First-principles data

## NaBaAgSnTe3S in P1
HISS results
remark: doubtful: it includes the strain energy of another functional's geometry
mixing enthalpy with respect to I-4 NaBaAgSnS4 and I-4 NaBaAgSnTe4: 18.66 meV/atom